5-layer stack of WSe2 in AbA CaC BcB CbC BcB stacking, stacking notation starts at the bottom, capitals mark anions by r2SCAN+rVV10 => vertical distance between the adjacent surface atomic planes of layers 1 and 2, counted from the bottom 3.280 angstrom, vertical distance between the adjacent surface atomic planes of layers 2 and 3, counted from the bottom 3.273 angstrom, vertical distance between the adjacent surface atomic planes of layers 3 and 4, counted from the bottom 3.260 angstrom, vertical distance between the adjacent surface atomic planes of layers 4 and 5, counted from the bottom 3.267 angstrom